Crystal  Symmetry  Case  Functional  Remark  Result
GaInTe2(11-20) surface  R-3m, rhombohedral  d_slab = 4.2 Å  RPBE  -  ionization potential 5.05 eV
W2CuLiNaO8  P1, triclinic  -  r2SCAN  -  net magnetic moment 0.08 μB per atom
InAl3N4  Cm  neutral N vacancy (site 3 of 4), 32-atom cell  PBEsol  -  mean outward shift of the defect site's first shell of neighbours -0.056 Å; largest shift of a host atom 0.262 Å
Sn3Ge2  P4/mbm  -  WC  -  density of states within about 0.2 eV of the Fermi level 0.489 states/eV per atom
ZnIn2S4 (zinc thioindate)  -  Bi-for-Zn substitution in a sheet, biaxial ε_∥ = +1.2%, doping level 1 in 4  PBE+D3(BJ)  -  lattice constant a 3.962 Å; height between the outermost atoms 9.765 Å; mean distance from the doped site to its 3 nearest neighbours 2.635 Å; change in area per atom 0.000 %
alpha-titanium  P63/mmc, hexagonal  neutral interstitial Ti, 36-atom supercell, elemental reference states  r2SCAN  doubtful: it includes the strain energy of another functional's geometry  formation energy 2.83 eV
Ti6NbTaSi8  Fmmm, orthorhombic  -  revPBE  -  density of states within about 0.4 eV of the Fermi level 0.612 states/eV per atom; energy of mixing from NbTi3Si4 and TaTi3Si4 in the Pmmm structure 0.072 meV/atom
Ge2SSe  P21/m, monoclinic  -  PBE  doubtful: it includes the strain energy of another functional's geometry  formation energy -0.25 eV per atom
GeSb2Te4 (GST-124)  R-3m, rhombohedral  (10-11) slab, d_slab = 11.0 Å  PBEsol  -  surface energy 0.36 J/m²
NbAs  I41md  -  optB88-vdW  doubtful: it includes the strain energy of another functional's geometry  formation energy -0.58 eV per atom
marshite (copper monoiodide)  -  (110) slab, d_slab = 19.0 Å  r2SCAN  -  surface energy 0.14 J/m²
Ga4P3As  Amm2, orthorhombic  -  GFN1-xTB (tight binding)  -  volume 22.8 Å³ per atom